Simulation summary

DFT-r2SCAN run on O-vacancy defect near the interface of an amorphous Al2O3 film on amorphous In3GaZn2O8, within a-Al2O3, 3.2 Å beyond interface 1, first shell of 3 Al (remark: one site in one model; shallow levels aren't counted; a lower structure may be missing) finished: stable charge across the gap of amorphous In3GaZn2O8 = 2 e
HISS run on O vacancy with added F near the amorphous HfO2/amorphous In3GaZn2O8 interface, depth in a-HfO2 = 0.1 Å, relative to interface 1 (remark: one site in one model; shallow levels aren't counted) finished: stable charge across the gap of amorphous In3GaZn2O8 = 1 e